Si₂CGe (R3m), (112̄0) face, 5.2 Å slab
functional: r²SCAN
remark: doubtful: it includes the strain energy of another functional's geometry
surface energy: 0.9 J/m²

MnP-type PdSi (Pnma), (001) surface, 12.2 Å film
functional: r2SCAN+rVV10+SOC
remark: doubtful: it includes the strain energy of another functional's geometry
surface energy: 2.0 J/m²

K2AgTaS4 (Fddd), (010) surface, 6.8 Å film
functional: LAK
remark: doubtful: it includes the strain energy of another functional's geometry
surface energy: 0.2 J/m²

pyrite-type platinum diantimonide (Pa3̄), (001) face, 9.8 Å slab
functional: SevenNet-l3i5 (machine-learned potential)
surface energy: 0.6 J/m²

In2AlSb2As (Imm2), (010) surface, 19.9 Å film
functional: r²SCAN
remark: doubtful: it includes the strain energy of another functional's geometry
surface energy: 0.5 J/m²

germanium diselenide (I4̄2d), (110) face, 15.0 Å slab
functional: LAK
remark: doubtful: it includes the strain energy of another functional's geometry
surface energy: 0.5 J/m²

2H-copper indium oxide (P6₃/mmc), (112̄0) face, 5.0 Å slab
functional: GGA-PBEsol
surface energy: 1.0 J/m²

wurtzite CuCl (P63mc), (10-10) surface, 16.6 Å film
functional: MACE-MPA-0 (machine-learned potential)
surface energy: -0.1 J/m²